| crystal | system | theory | sum of the sphere-projected local magnetic moments on the SiHCl at 13.74 fs [μ_B] | sum of the sphere-projected local magnetic moments on the SiHCl at 26.93 fs [μ_B] | sum of the sphere-projected local magnetic moments on the SiHCl at 46.73 fs [μ_B] | sum of the sphere-projected local magnetic moments on the SiHCl at 86.33 fs [μ_B] | sum of the sphere-projected local magnetic moments on the SiHCl at 144.73 fs [μ_B] | sum of the sphere-projected local magnetic moments on the SiHCl at 197.07 fs [μ_B] |
|---|---|---|---|---|---|---|---|---|
| HCl-modified H:Si0.5Ge0.5(100)-(2×1) (3.3 added HCl/nm², originally one H per dimer atom) | recoil ejection of SiHCl from the surface, SiHCl with 2 Si-Ge bonds to the surface given 5.953 eV of translational energy straight out along the normal, its Si starting 3.49 Å under the highest atom, single run in a 1.22 nm² cell at 0 K | r2SCAN molecular dynamics | 0.00 | 0.00 | 0.00 | 0.00 | 0.00 | 0.00 |